{"compound": "Rh₂Si", "space_group": "#62", "system": "vacancy-mediated Rh self-diffusion jump, 2.77 Å jump with fractional vector 0.32, -0.5, 0.13, from the 4c Rh site whose nearest neighbor is Si at 2.47 Å to the 4c Rh site whose nearest neighbor is Si at 2.39 Å", "method": "r²SCAN", "remark": "not checked against measurements", "migration barrier [eV]": 0.89, "migration energy of the reverse jump, E_m,rev [eV]": 0.93}
{"compound": "niobium disilicide", "space_group": "#180", "system": "vacancy-mediated Si self-diffusion jump, 2.84 Å jump with fractional vector 0.32, -0.37, 0", "method": "RPBE", "remark": "not checked against measurements", "migration barrier [eV]": 0.48}
{"compound": "IrSi", "space_group": "Pnma", "system": "jump of one host Ir atom into a neighboring Ir vacancy, 3.04 Å jump with fractional vector 0, -0.5, -0.41", "method": "r²SCAN", "remark": "not checked against measurements; the crystal distorts easily, so it may depend on the cell; may depend on the cell's size", "migration barrier [eV]": 2.39}
{"compound": "tantalum metal", "space_group": "#229", "system": "Ru solute–vacancy exchange jump into a neighboring Ta site, 2.86 Å jump with fractional vector 0.5, 0.5, 0.5", "method": "GGA-PBEsol", "remark": "not checked against measurements", "migration barrier [eV]": 1.31}